r²SCAN run on ScLiS2 (R-3m) finished: calculated lowest direct bandgap = 2.79 eV
r²SCANh run on NdTiSbO6 (P312) (remark: 4f levels left out) finished: calculated lowest direct bandgap = 4.64 eV, calculated E_gap with SO coupling = 4.43 eV
HSE06 run on Al2AuCuTe4 (I-42m) finished: calculated lowest direct bandgap = 1.27 eV, volumetric mass density = 5.96 g/cm^3, ΔE vs. competing phases = 29 meV per atom
HSE06 run on NbNa3O4 (C2/c) finished: calculated lowest direct bandgap = 5.71 eV
HSE06 run on Rh2SrO4 (P2/c) finished: calculated lowest direct bandgap = 3.32 eV
r²SCAN run on BeZnTe2 (Pna21) finished: calculated lowest direct bandgap = 2.36 eV
r²SCAN run on BiBaCs (P4/nmm) finished: calculated lowest direct bandgap = 1.01 eV
HSE06 run on In2Te3S2 (C2/m) finished: calculated lowest direct bandgap = 1.46 eV
HSE06 run on Ga2BeGeN4 (I-4) finished: calculated lowest direct bandgap = 3.91 eV
HSE06 run on ZnMg3Sb8 (C222) finished: calculated lowest direct bandgap = 1.21 eV
r²SCANh run on W6MgO12 (R-3) finished: calculated lowest direct bandgap = 2.17 eV, calculated E_gap with SO coupling = 2.15 eV, volumetric mass density = 9.72 g/cm^3, ΔE vs. competing phases = 49 meV per atom
HSE06 run on GeSi (P21) finished: calculated lowest direct bandgap = 1.11 eV